DFT results

## hydroxylated monoclinic HfO2(-111), with 2.3 terminal OH and 2.3 bridging OH per nm², reaction O-H* + MoCl5 → O-MoCl4* + HCl at a full inhibitor layer of (dimethylamino)trimethylsilane (bound by SiMe3(NMe2) + H* → SiC3H9* + C2H7N; 3.1 per nm²), less one molecule per cell,, 1.31 nm² cell, gas at 10 Pa
transition-state theory on HSE06-D3(BJ)//r2SCAN+rVV10 results
remark: not checked against measurements; from a constrained structure, not a true saddle; the reference layer relaxed to a lower form; with estimated vibrations
Arrhenius activation energy of the reaction from the adsorbed state (400 °C): 0.60 eV
log10 of the rate constant of the reaction from the adsorbed state in s⁻¹ (400 °C): 10.5
log10 of the reaction probability per collision (400 °C): 0.0